DFT results

Calculations on K2SrIn (P4/mmm, no. 123) with hybrid DFT (HSE06) yield a near-Fermi-level density of states (DOS, window half-width ≈ 0.2 eV) of 0.889 states/eV per atom, a polycrystalline shear modulus in the Voigt-Reuss-Hill approximation of 3.41 GPa, a polycrystalline Young's modulus (Hill) of 8.94 GPa, a C11 of 12.31 GPa, a C12 of 3.62 GPa and a C13 of 7.02 GPa.

With DFT (r2SCAN), we obtain for Lu2Zr2O7 (Fd-3m) (on the lattice of La2Zr2O7) a calculated E_g of 3.1 eV.

Calculations on ordered Al0.25Ga0.75P0.25As0.25Sb0.5 (Pm, no. 6) with DFT (LDA) yield an E_form of -0.2 eV/atom.

Calculations on MgPdF6 (Fm-3m) with evGW0@PBEsol yield a calculated min. direct gap of 5.982 eV.

Calculations on ScIrGa2 (Cmcm, no. 63) (at 3 gigapascals) with DFT (LDA) yield a near-Fermi-level density of states (DOS, window half-width ≈ 0.2 eV) of 0.602 states/eV per atom.

Calculations on Hf6PtAl2 (P-62m, no. 189) (under biaxial strain of -2% in the (11-20) plane) with hybrid DFT (HSE06) yield a volume of 20 Å³/atom.

With DFT (LDA), we obtain for ordered Hg0.5Zn0.5SnBi2 (I-4, no. 82) a volume of 35 Å³/atom.

Calculations on MoGeSi (Cmmm, no. 65) with DFT (PBEsol) yield a longitudinal wave speed c_L in a polycrystal of 7.405 km/s, a v_t (polycrystal) of 4.673 km/s and a Debye temperature from elastic constants of 634.5 K.

Calculations on BaMgAsF (P4/nmm, no. 129) with MS-PBEl yield a volume of 24 Å³/atom.

Calculations on TeAt (P-1, no. 2) with BEEF-vdW (remark: doubtful: it relaxed to a cell whose proportions differ from the given one's by over 8%) yield a volume of 54 Å³/atom.

With PET-MAD-S 1.6 (machine-learned potential), we obtain for Mg3Al2O6 (R3m, no. 160) a volume of 10 Å³/atom.

With hybrid DFT (HSE06), we obtain for HfTiPd (P4/nmm) (remark: without LO-TO splitting) a highest-frequency Γ mode without LO–TO splitting of 306 cm^-1.

Calculations on ordered PbSnS1.5Se0.5 (R-3m, no. 166) (-4.5% uniaxial strain parallel to [0001]) with DFT (r2SCAN) (remark: without LO-TO splitting) yield a highest-frequency Γ mode without LO–TO splitting of 233 cm^-1.

Calculations on LiNaHgF6 (P312, no. 149) with HISS+SOC yield a volume of 13 Å³/atom.

With GFN1-xTB (tight binding), we obtain for VTiCN (R3m) (at 5 GPa) (remark: without LO-TO splitting) a highest-frequency Γ mode without LO–TO splitting of 583 cm^-1.

Calculations on MgZnO2 (C2/m) (-3% uniaxial strain along [010]) with DFT (LDA) yield a volume of 9 Å³/atom.